Computed values

Compound & Symmetry & Case & Functional & Remark & Stored energy of the relaxed damage [eV] \\
\hline
GaP & No. 216 & PKA on the Ga sublattice, 144-atom simulation box at 0 K, individual trajectory at recoil energy 11.9 eV, 4 bonded P neighbours, impulse along [0.34 0.92 -1] at 49° to the direction towards one of them, Ga atom 3.7 Å forward along the recoil axis and 1.0 Å off it & PBEsol on r2SCAN geometries & not checked against measurements & 5.56 \\
BN & - & PKA on the N sublattice, h-BN structure, bonded to 3 B, 192-atom cell, 0 K, r2SCAN+rVV10 lattice parameters, PKA direction [1 -0.55 -0.45 -0.43] in four-index notation, 45° off-bond, 0.6 Å impact parameter on the N atom 5.0 Å ahead, individual trajectory, recoil energy 24.8 eV & RPBE on r2SCAN geometries & not checked against measurements & 8.90 \\